SevenNet-0+D3(BJ) (machine-learned potential) predicts that LuScGe2O7 in C2 has a lowest q = 0 optical phonon frequency ν$_{opt}$ (minus sign if imaginary) of 70.61 cm⁻¹. MACE-MPA-0 (machine-learned potential) gives ordered Mg$_{0.2}$Cd$_{0.2}$Zn$_{0.6}$S$_{0.2}$Se$_{0.8}$ in Cm, No. 8 an E$_{form}$ of -0.82 eV per atom. hybrid DFT (HSE06) gives Ag$_2$In$_2$Sb in P$\bar{3}$m1, No. 164 a DOS within ~0.2 eV of E$_F$ of 0.415 states/eV per atom. MS2 gives CuAu-type In$_{0.5}$Ga$_{0.5}$As (ε_[001] = +2%, uniaxial) a calculated E$_g$ (direct) of 0.159 eV. When unstrained In0.5Ga0.5As (alloy, F-43m) is measured, the band gap is 0.81 eV. hybrid DFT (HSE06) predicts that ZrCuGe in P63/mmc has a DOS within ~0.2 eV of E$_F$ of 0.297 states/eV per atom, a Voigt–Reuss–Hill shear modulus of 80.85 GPa, an E$_{Hill}$ of 203.3 GPa, a C$_{11}$ of 267.5 GPa, a C$_{12}$ of 74.02 GPa and a C$_{13}$ of 106.4 GPa. BEEF-vdW gives 3R-NbSe$_2$ in R3m, No. 160 (remark: without LO-TO splitting) an ω$_{max}$(Γ) of 273 cm⁻¹. DFT-PBEsol predicts that Ta3Mo5 in Cmmm has an electrical resistivity at 300 K of 4.4 μΩ cm. DFT (r2SCAN) gives chalcopyrite BeSiN$_2$ (at 2.5 gigapascals) a lattice constant a of 4.039 angstrom, a lattice parameter c of 8.095 angstrom, a mass density of 3.276 g/cm^3, an average nearest-neighbor distance of 1.744 angstrom, a minimum distance from Si to its nearest neighbors of 1.737 angstrom and a first-shell Si bond distance (max.) of 1.737 angstrom. Measurements on BeSiN2 (wurtzite, P63mc) at ambient pressure find a density of 3.24 g/cm³ (X-ray density).